Calculated properties

* dicobalt hexacarbonyl tert-butylacetylene adsorbed on α-cristobalite SiO2(101) with 4.9 single silanols per nm², molecular adsorbate, areal density 0.61 nm⁻²: r2SCAN+rVV10 E_def(surface) 0.07 eV, E_def(adsorbate) 0.02 eV, interaction energy of the strained adsorbate and surface in the distortion/interaction analysis -0.95 eV, Ec^nl contribution to E_ads -0.56 eV
* Al(C2H5)Br* on Al-terminated Al3Ta(110): RPBE//rev-vdW-DF2 (remark: the same calculation in rev-vdW-DF2 missed its lab check) E_form using solid Al and HBr, CH4 and H2 gases as references 0.08 eV
* amorphous phase of Zn2SiO4, reaction Si-O + H2O → Si-OH + H-O of one molecule with one Si-O bond, at one 1.62 Å bond picked as typical, with the attacked Si bonded to 4 O, and the leaving O to 1 Si and 2 Zn at angles of 120° and 141° to the bond, in the product: r2SCAN+rVV10 (remark: a learned potential made the glass; other bonds change too; the attacked bond doesn't fully break) Si···O separation of the attacked centre and the leaving atom 1.68 Å, Si···O separation of the attacked centre and the guest molecule's O 1.90 Å, interatomic distance between the reacting molecule's O and the migrating H 3.11 Å, d(O_leaving–H_transferred) 1.02 Å
* reaction MoHCp2* → MoH(Cp)* + (Cp)* on Si-terminated tetragonal MoSi2(112): rev-vdW-DF2 (remark: this method puts whole depositions too far uphill; the surface itself rearranges) ΔrE for separately adsorbed species -1.44 eV
* SeZn, Ti in an interstitial position: DD-RSH-CAM nearest-neighbour distance dNN of Ti (neighbour: Se), charge +3 2.44 Å, nearest-neighbour distance dNN of Ti (neighbour: Zn), charge +2 2.73 Å, nearest-neighbour distance dNN of Ti (neighbour: Zn), charge +1 2.67 Å
* gas-phase dissociation SnEtCl2 → SnEtCl + Cl: B2GP-PLYP-D3(BJ)//ωB97X-D3(BJ) (remark: not checked against measurements) BDE(0 K) 2.56 eV
* gas-phase dissociative electron attachment e⁻ + SeH(NMe2) → Se(NMe2)⁻ + H: PBE0-D3(BJ)//ωB97X-D3(BJ) (remark: not checked against measurements) Eth (thermochemical, 0 K) 1.30 eV
* Si(100)(2×1) with 0.5 ML OH and 0.5 ML H paired on each dimer, with OH confined to one side of the row, F atom (in C5H2F6O2; bonded to C; one of 6 alike) of reacted hexafluoroacetylacetone (enol) (inserted into a surface Si-Si bond), adsorbate coverage of 0.85 per nm²: HSE06 ΔSCF on r2SCAN+rVV10 geometries (remark: not checked against measurements; other products may be lower) F 1s core-level shift vs. C-bonded F lying 1.34 Å from its non-hydrogen neighbour in gaseous Hhfac -2.32 eV
* aqueous reaction H2O2 + [Si(OH)3(OGa(OH)3)]⁻ → [Ga(OH)3(OOH)]⁻ + Si(OH)4, 1 M undissociated species in pure water, implicit solvent only: ωB97M-V/C-PCM//B3LYP-D4 (remark: checked against only a few measurements) ΔrG(25 °C) 25.8 kJ mol⁻¹
* InGaZnO4 (amorphous), O atom (bonded to 2 In, 1 Ga and 1 Zn; 3.88 Å from the defect) at an O vacancy holding one H (charge -1; as H on metal; the missing O was bonded to 1 In, 1 Ga and 1 Zn; nearest metals In at 1.6 Å, Ga at 1.7 Å, Zn at 2.5 Å, Zn at 2.7 Å and Ga at 3.7 Å): HSE06 on r2SCAN geometries (remark: such values missed their lab check; a learned potential made the glass; metals trap two of the electrons, and in HSE06 such forms are almost never as stable as charge +1) C_Q(¹⁷O) -3.61 MHz
* aqueous acid attack by H3O⁺ on cluster-modeled SiO2 (SiF3-OSiF3) with hydrolytic Si-O bond rupture, 3 added explicit waters, c(etchant) = 1 mol/L, along the associative path: ωB97M-V/SMD//B3LYP-D4 (remark: this method missed its lab check; probably too high, as the hydronium must stay beside the bond) relative Gibbs energy of the pre-reactive complex (25 °C, separated reactants as zero) 36.9 kJ mol⁻¹, Gibbs free energy of the first intermediate (adduct) relative to the separated reactants at 25 °C 42.5 kJ mol⁻¹, G(TS2) − G(separated reactants) for H transfer at 25 °C 55.8 kJ mol⁻¹, Gibbs free energy of the second intermediate (adduct) relative to the separated reactants at 25 °C 46.4 kJ mol⁻¹, TS3 free energy vs. free reactants (H transfer with Si-O bond rupture, 25 °C) 66.4 kJ mol⁻¹, free energy of the product complex with respect to the isolated reactants at 25 °C 44.6 kJ mol⁻¹
* bcc W(110) / MnP-type PtSi(010) junction, listed bottom to top, common cell with 14:3 surface unit cells, peak strain 1.8%, successive crystals' close-packed directions rotated 6°: RPBE (remark: the same calculation in r2SCAN missed its lab check; an idealized interface; a lower structure may exist) work of adhesion between lower W and upper PtSi 3.13 J m⁻²
* gaseous Ga(allyl)Me, name: (allyl)(methyl)gallium: CCSD(T)//ωB97X-D3(BJ) (remark: not checked against measurements) vertical ionisation energy (VIE) 6.86 eV, adiabatic IE 5.94 eV, vertical electron affinity 0.93 eV, adiabatic electron affinity (AEA) 1.35 eV, anion vertical electron detachment energy (VEDE) 1.67 eV
* H atom transfer from adsorbed SiHF2 to the Si-terminated CoSi2(111) surface, leaving SiF2*: optB88-vdW//rev-vdW-DF2 (remark: not checked against measurements) ΔrE for separately adsorbed species -0.05 eV
* MgO, complex of a substitutional B impurity at the Mg site and H in an interstitial position, minimum-energy configuration at every charge state: HSE06 (remark: not checked against measurements) hydrostatic strain-induced shift in formation energy for charge state q = +2 at ΔV/V = -1.5%, with EF at the valence band maximum 107 meV, hydrostatic strain-induced shift in formation energy for charge state q = +2 at ΔV/V = +1.5%, with EF at the valence band maximum -112 meV, E_f(ε) − E_f(0) for charge state q = +2 with EF at the VBM, biaxial strain ε = -2% in the (001) plane, most favorable orientation 234 meV, E_f(ε) − E_f(0) for charge state q = +2 with EF at the VBM, biaxial strain ε = +2% in the (001) plane, most favorable orientation -222 meV, formation energy at -1% strain under [110] uniaxial stress relative to the unstrained crystal, charge state +2, energetically most favourable orientation, Fermi level at the valence band maximum 58 meV, formation energy at +1% strain under [110] uniaxial stress relative to the unstrained crystal, charge state +2, energetically most favourable orientation, Fermi level at the valence band maximum 5 meV
* 4H-CSi [P63mc], substitutional Ag impurity at the C site, 4H, hex. C site, net charge +3, 1E+20 defects/cc, excl. free-carrier scattering, orientation avg.: PBEsol (partly with r2SCAN force constants) + T-matrix and Boltzmann transport (remark: the same calculation in r2SCAN missed its lab check on dopants that give free carriers; the defect's scattering is probably a little low; from a small supercell, whose images affect the defect strongly) κ_lat at 300 K with boundary scattering (L = 20 nm) 23.8 W/m-K, κ_lat at 300 K with boundary scattering (L = 100 nm) 51.4 W/m-K, κ_lat at 300 K with boundary scattering (L = 1000 nm) 93.1 W/m-K
* Cu [Fm-3m], kink in the step along [1-10] on the (110) surface, unreconstructed, from the vicinal (15 17 -3) surface with kinks 7.6 Å apart and terraces 9.5 Å wide: PBEsol E_kink(unrelaxed) − E_kink(relaxed) 17 meV, number of extra broken bonds per kink relative to the straight step (3.03 Å cutoff) 1
* Mo native oxide, modeled as a-MoO3 with 4.1 OH/nm², reaction Ru(acac)2(CO)2 → Ru(acac)2(CO)* + CO (Ru(acac)2(CO)2 = bis(acetylacetonato)dicarbonylruthenium), A = 1.46 nm² per cell: optB88-vdW//r2SCAN+rVV10 (remark: r2SCAN+rVV10 missed its lab check on barriers; from a constrained structure, not a true saddle; its electronic state is in doubt; one patch of a glass that a learned potential made) activation barrier from the adsorbed state 1.70 eV, apparent activation energy relative to the separated reactants 0.34 eV
* MoCl dissociation step (MoCl(a) → Mo(a) + Cl(a)) on Mo(110) with an existing boron adlayer of 23.2 atoms/nm², in-plane cell area 1.12 nm²: harmonic transition-state theory on RPBE//rev-vdW-DF2 base-10 logarithm of the forward reaction rate constant in s⁻¹ at 200 °C -10.3, base-10 logarithm of the forward reaction rate constant in s⁻¹ at 300 °C -6.4, base-10 logarithm of the forward reaction rate constant in s⁻¹ at 400 °C -3.7, log₁₀(k_−1/s⁻¹), reverse step, per site with θ = 1 for each reacting adsorbate, T = 300 °C 8.2
* La- and Nb-codoped o-ZrO2 (Pca2₁), La at 6.25% and Nb at 6.25% of the cation sublattice, at zero stress, one Zr28La2Nb2O64 SQS realization, spatially uniform switching, roles of polar and spacer layers exchanged: r2SCAN+rVV10 anion switching displacement relative to the cations (mean) 0.562 Å, effective charge of an anion over its travel -1.98 e
* AlMeCl2 adsorbed on a free monolayer of MoS2, coverage 0.72 per nm², intact: r2SCAN+rVV10 (remark: not checked against measurements; counts from the monomer, though the vapour can be largely dimers) adsorption energy (negative if bound) -0.64 eV
* bare monoclinic HfO2(-111), C atom (bonded to 2 H, C and Ga, and to Hf of the surface) of intact adsorbed GaEt3, coverage 0.76 per nm²: PBEsol ΔSCF on r2SCAN+rVV10 geometries (remark: not checked against measurements) core-level C 1s binding-energy shift (relative to C bonded to 2 H, C and Ga in gaseous GaEt3) -0.75 eV
* gas-phase reaction MoOF → MoO + F: rev-vdW-DF2//PBE0-D3(BJ) enthalpy change for the reaction at 298 K 619.4 kJ mol⁻¹
* gaseous InHMe, name: hydrido(methyl)indium: binary-encounter-Bethe (BEB) theory on Hartree-Fock orbitals with an ωB97M-V threshold (remark: not checked against measurements) Maxwellian EII rate coefficient at kT_e = 2 eV 6.9e-16 m³/s, Maxwellian EII rate coefficient at kT_e = 3 eV 3.6e-15 m³/s, Maxwellian EII rate coefficient at kT_e = 5 eV 1.6e-14 m³/s, Maxwellian EII rate coefficient at kT_e = 10 eV 6.7e-14 m³/s
* the gas-phase dissociative ionization e⁻ + CH2FCF2 → CH2FCF + F⁺ + 2 e⁻, parent molecule: 1,1,2-trifluoroethyl radical: B2GP-PLYP-D3(BJ)//ωB97X-D3(BJ) (remark: not checked against measurements) Eth (thermochemical, 0 K) 22.00 eV
* β-N4Si3 [P63/m], complex of a substitutional O impurity at the N site and a substitutional P impurity at the Si site, charge 0, on the N site with 3 Si at 1.73 Å, atom: P with 3 N at 1.73 to 1.77 Å, part of the defect: r²SCAN ground-state partial charge on phosphorus from Bader analysis 1.98 e
* loss of one H atom from adsorbed CH2CHCH2 to the Ni/Si-terminated NiSi(111) surface, leaving CH2CHCH* and H*: RPBE//rev-vdW-DF2 (remark: not checked against measurements) ΔrE for separately adsorbed species 0.34 eV
* Al [Fm-3m], Ru-O pair (Ru on Al's site and interstitial O), 108-site supercell, 2.23 Å apart, sharing no host neighbours, O beside 3 Al: r²SCAN excess relaxation volume of the pair over the two separated defects combined 3.8 Å³, maximum displacement d_max of the host atoms 0.13 Å, partial charge on ruthenium from Bader analysis -3.04 e, nearest Ru–Al separation 2.54 Å, displacement of Ru from the ideal lattice site 0.37 Å, partial charge on oxygen from Bader analysis -1.72 e
* OH-terminated a-WO3 (4.1 OH/nm²) as a model for tungsten native oxide, pyridine adsorbed, A = 1.46 nm² per cell: r2SCAN+rVV10 (remark: not checked against measurements; one patch of a glass that a learned potential made) adsorption energy of the intact molecule, negative when bound -1.22 eV
* gaseous MnH(CO)3, name: tricarbonylhydridomanganese: CCSD(T)//ωB97X-D3(BJ) (remark: not checked against measurements; spin-contaminated) anion vertical electron detachment energy (VEDE) 2.01 eV
* gaseous CHF2Cl, name: chlorodifluoromethane: ωB97X-D3(BJ) ZPE 0.644 eV, min. harmonic vib. freq. 369 cm-1, highest harmonic frequency ω_max 3158 cm-1
* ZrO2, tetragonal, S.G. P42/nmc, cation sites 3.12% Lu and 3.12% Nb, σ = 0, single SQS configuration, Zr30LuNbO64: HSE06 (remark: the same calculation in r2SCAN+rVV10 missed its lab check) average low-frequency dielectric constant at constant strain 52.4, lowest principal clamped static permittivity ε^S 18.9, intermediate principal static dielectric constant at constant strain 67.4, largest principal low-frequency dielectric constant, clamped (fixed strain) 70.8